Computed values

r²SCAN+rVV10 predicts that cubic Hf₄BC₃ (space group Pm3̄m, no. 221) has a density of states within about 0.4 eV of the Fermi level of 0.247 states/eV per atom. optB88-vdW predicts that neutral N at an interstitial site in orthorhombic MgRhIn₂ (space group Cmcm, no. 63) (24 atoms per supercell) has a density of states within about 0.4 eV of the Fermi level of 0.380 states/eV per atom. DFT (r2SCAN) predicts that TiRhPdGa (space group I-4m2) (remark: doubtful: the average over energy may be far from the value at the Fermi level itself, and can even change the other way) has a density of states within about 0.4 eV of the Fermi level of 0.505 states/eV per atom. DFT (r2SCAN) predicts that Ge substituting for In in Nb2Ir2In (space group P4/mbm) (1 in 6) has a density of states within about 0.4 eV of the Fermi level of 0.487 states/eV per atom.